We ran MACE-MPA-0 (machine-learned potential) on Sn₂Si₃Ge₅ in I4̄m2 (+1.2% biaxial strain in the (001) plane) and found that its E(ε) − E(0) is 1.659 meV/atom and its average in-plane stress (σ_xx + σ_yy)/2 (tensile > 0) is 0.892 GPa.
When In₃As₂Sb in P1 (+1.5% biaxial strain in the (010) plane) is calculated with PBEsol (remark: doubtful: it relaxed to a cell whose proportions differ from the given one's by over 8%), the E(ε) − E(0) is 4.102 meV/atom and the average in-plane stress (σ_xx + σ_yy)/2 (tensile > 0) is 1.436 GPa.
When α-SnO (+3.6% biaxial strain in the (001) plane, other dimensions held) is calculated with PBE+D3(BJ), the E(ε) − E(0) is 22.77 meV/atom and the average in-plane stress (σ_xx + σ_yy)/2 (tensile > 0) is 5.372 GPa.
We ran rev-vdW-DF2 on Mo₃WTe₈ in Pmm2 (+1.6% biaxial strain in the (010) plane) (remark: doubtful) and found that its E(ε) − E(0) is 5.759 meV/atom.
We ran Stillinger-Weber (force field) on CdHgSSe in P3m1 (-1.5% uniaxial strain along [11-20]) and found that its E(ε) − E(0) is 1.442 meV/atom and its σ (uniaxial, tension positive) is -1.154 GPa.
We ran PET-OMat-S (machine-learned potential) on SnTiBa₂O₆ in P4/mmm (-3% biaxial strain in the (110) plane, other dimensions held) and found that its E(ε) − E(0) is 30.82 meV/atom and its average in-plane stress (σ_xx + σ_yy)/2 (tensile > 0) is -12.78 GPa.
We ran MACE-MPA-0 (machine-learned potential) on tausonite (TiSrO₃) (-4.5% biaxial strain in the (001) plane, other dimensions held) and found that its E(ε) − E(0) is 74.92 meV/atom and its average in-plane stress (σ_xx + σ_yy)/2 (tensile > 0) is -24.59 GPa.
We ran PBEsol on InAl5N6 in Cm (-0.5% uniaxial strain along [100]) and found that its E(ε) − E(0) is 0.261 meV/atom and its σ (uniaxial, tension positive) is -1.403 GPa.
When ZnSiN2 in R3m (+3% biaxial strain in the (10-10) plane, other dimensions held) is calculated with PET-OMAD-S (machine-learned potential), the E(ε) − E(0) is 23.56 meV/atom and the average in-plane stress (σ_xx + σ_yy)/2 (tensile > 0) is 11.06 GPa.
We ran EAM (force field) on CuNiCo₂ in Imm2 (+2.4% shear strain between [100] and [010]) and found that its E(ε) − E(0) is 1.133 meV/atom and its σ_shear is 1.336 GPa.
When Au5Sn in R32 (+0.8% biaxial strain in the (10-10) plane) is calculated with MACE-MPA-0 (machine-learned potential), the E(ε) − E(0) is 0.390 meV/atom and the average in-plane stress (σ_xx + σ_yy)/2 (tensile > 0) is 0.451 GPa.
We ran PET-OMAD-S (machine-learned potential) on Ti3CN2 in Immm (-1.6% biaxial strain in the (001) plane) and found that its E(ε) − E(0) is 8.966 meV/atom and its average in-plane stress (σ_xx + σ_yy)/2 (tensile > 0) is -9.735 GPa.
When ThCr2Si2-type Pd₂SrSb₂ (+0.75% biaxial strain in the (001) plane) is calculated with PET-MAD-S 1.6 (machine-learned potential), the E(ε) − E(0) is 0.684 meV/atom and the average in-plane stress (σ_xx + σ_yy)/2 (tensile > 0) is 0.616 GPa.
We ran rev-vdW-DF2 on demicheleite-(I) (BiSI) (-1.5% uniaxial strain along [100]) and found that its E(ε) − E(0) is 0.781 meV/atom and its σ (uniaxial, tension positive) is -0.516 GPa.
We ran GFN1-xTB (tight binding) on InAl3P4 in P3m1 (+2% biaxial strain in the (11-20) plane) and found that its E(ε) − E(0) is 7.390 meV/atom and its average in-plane stress (σ_xx + σ_yy)/2 (tensile > 0) is 2.589 GPa.
When B-α SnCsI₃ (-1% uniaxial strain along [001]) is calculated with PBEsol, the E(ε) − E(0) is 0.717 meV/atom and the σ (uniaxial, tension positive) is -0.465 GPa.
When SrBa₃O₄ in Pm3̄m (+0.75% shear strain between [110] and [001]) is calculated with r2SCAN, the E(ε) − E(0) is 0.136 meV/atom and the σ_shear is 0.285 GPa.
When ZnCdS₂ in P3m1 (-1.2% uniaxial strain along [1-100]) is calculated with PET-OMat-S (machine-learned potential), the E(ε) − E(0) is 0.626 meV/atom and the σ (uniaxial, tension positive) is -0.726 GPa.
When GeSi₃C₄ in P3m1 (+1.5% biaxial strain in the (0001) plane, other dimensions held) is calculated with GFN1-xTB (tight binding), the E(ε) − E(0) is 7.790 meV/atom and the average in-plane stress (σ_xx + σ_yy)/2 (tensile > 0) is 6.988 GPa.
We ran PBEsol on SnMg₂GeO₆ in R3 (-0.8% uniaxial strain along [1-100]) and found that its E(ε) − E(0) is 0.597 meV/atom and its σ (uniaxial, tension positive) is -2.049 GPa.
When GaIn₃P₄ in P4̄3m (-3% uniaxial strain along [110]) is calculated with PBE, the E(ε) − E(0) is 6.896 meV/atom and the σ (uniaxial, tension positive) is -2.953 GPa.
When hcp Ti (+0.5% biaxial strain in the (0001) plane) is calculated with MACE-MPA-0 (machine-learned potential), the E(ε) − E(0) is 0.687 meV/atom and the average in-plane stress (σ_xx + σ_yy)/2 (tensile > 0) is 1.270 GPa.
We ran CHGNet 0.3.0 (machine-learned potential) on SnZr₂HfO₈ in Amm2 (-1% biaxial strain in the (010) plane) and found that its E(ε) − E(0) is 1.443 meV/atom and its average in-plane stress (σ_xx + σ_yy)/2 (tensile > 0) is -2.154 GPa.
We ran PBE on AlGaO₃ in R3̄ (+1.5% biaxial strain in the (0001) plane, other dimensions held) (remark: doubtful) and found that its E(ε) − E(0) is 6.592 meV/atom.